{"compound": "Tc2P3", "space_group": "C2/m", "method": "r2SCAN", "ε2^inter(0.5 eV)": 20, "ε2^inter(0.75 eV)": 15, "ε2^inter(1 eV)": 19, "ε2^inter(1.25 eV)": 12, "ε2^inter(1.5 eV)": 11, "ε2^inter(2 eV)": 12}
{"compound": "Zr5CdPb3", "space_group": "P63/mcm", "method": "r2SCAN", "ε2^inter(3 eV)": 14, "ε2^inter(5 eV)": 12}
{"compound": "Mg₄Zr₃", "space_group": "I4/mmm", "method": "r2SCAN", "ε2^inter(0.5 eV)": 38, "ε2^inter(0.75 eV)": 45, "ε2^inter(1 eV)": 43, "ε2^inter(1.25 eV)": 35, "ε2^inter(1.5 eV)": 30, "ε2^inter(2 eV)": 23}
{"compound": "La₃YAl₈", "space_group": "R3m", "method": "r2SCAN", "ε2^inter(3 eV)": 16, "ε2^inter(5 eV)": 7.2}
{"compound": "Ca₄Au₅In", "space_group": "P4/mmm", "method": "r2SCAN", "ε2^inter(0.5 eV)": 68, "ε2^inter(0.75 eV)": 52, "ε2^inter(1 eV)": 27, "ε2^inter(1.25 eV)": 16, "ε2^inter(1.5 eV)": 11, "ε2^inter(2 eV)": 9.2}
{"compound": "LaRh₂GeBi", "space_group": "P4/nmm", "method": "r2SCAN", "ε2^inter(3 eV)": 9.3, "ε2^inter(5 eV)": 7.8}
{"compound": "Hf₂ZnN", "space_group": "R-3m", "method": "r2SCAN", "ε2^inter(3 eV)": 9.9, "ε2^inter(5 eV)": 5.8}
{"compound": "Co₂GeS₄", "space_group": "Fd-3m", "method": "r2SCAN", "ε2^inter(0.5 eV)": 38, "ε2^inter(0.75 eV)": 19, "ε2^inter(1 eV)": 11, "ε2^inter(1.25 eV)": 9.6, "ε2^inter(1.5 eV)": 9.4, "ε2^inter(2 eV)": 12}
{"compound": "Y2Ru5AlSi2", "space_group": "P4/mbm", "method": "r2SCAN", "ε2^inter(0.5 eV)": 53, "ε2^inter(0.75 eV)": 22, "ε2^inter(1 eV)": 19, "ε2^inter(1.25 eV)": 14, "ε2^inter(1.5 eV)": 14, "ε2^inter(2 eV)": 13}
{"compound": "Au2ZnAl", "space_group": "P4mm", "method": "r2SCAN", "ε2^inter(0.5 eV)": 7.2, "ε2^inter(0.75 eV)": 16, "ε2^inter(1 eV)": 24, "ε2^inter(1.25 eV)": 37, "ε2^inter(1.5 eV)": 48, "ε2^inter(2 eV)": 21}
{"compound": "Ba₃In₂Al₃", "space_group": "P6₃/mmc", "method": "r2SCAN", "ε2^inter(0.5 eV)": 38, "ε2^inter(0.75 eV)": 38, "ε2^inter(1 eV)": 27, "ε2^inter(1.25 eV)": 25, "ε2^inter(1.5 eV)": 21, "ε2^inter(2 eV)": 19}
{"compound": "BiInO₄", "space_group": "Cmmm", "method": "r2SCAN", "ε2^inter(0.5 eV)": 0.19, "ε2^inter(0.75 eV)": 1.0, "ε2^inter(1 eV)": 1.6, "ε2^inter(1.25 eV)": 1.7, "ε2^inter(1.5 eV)": 1.8, "ε2^inter(2 eV)": 2.2}